Computed values

According to r2SCAN+rVV10, a (021) slab of NaSbBr4 in C2/c has a γ_surf of 0.17 J/m².
According to r2SCAN+rVV10, 2H-LaBr2 (remark: the magnetic order is undecided) has a largest atomic magnetic moment of 0.34 Bohr magnetons, a μ0M of 0.00 T and an energy gain of the FM state over the most stable alternative spin configuration of 0.0 meV per magnetic atom.
According to r²SCAN, Sc2InN in Cmcm has a modulus of rigidity (G) of 75 GPa and a Young modulus of 182 GPa.
According to r²SCAN, interstitial He in SrZnO2 in Pnma (remark: in a cell of 32 atoms) has an Eb of one added He atom of -1.33 eV and a relaxation volume of one He interstitial of 7.8 Å3.
At the r²SCAN level, KCdB3O6 in C2/c shows a bulk elastic modulus of 45 GPa.
At the r²SCAN level, a neutral N vacancy in CaZn2N2 in P-3m1 (N-rich) shows a formation enthalpy of 2.25 eV.
At the r²SCAN level, NdPdP in P6_3/mmc shows a formation energy per atom of -1.39 eV/atom.
At the r²SCAN level, a (010) slab of Bi3AlTa12O36 in Cm shows a γ_surf of 0.90 J/m².